formula; space group; theory; result
cadmium tin tungsten oxide (CdSnWO6); P42nm, No. 102; GAM; electron band mass 0.84 m₀
Ag3In intermetallic; C2/m, No. 12; r2SCAN; near-Fermi-level density of states (DOS, window half-width ≈ 0.4 eV) 0.296 states/eV per atom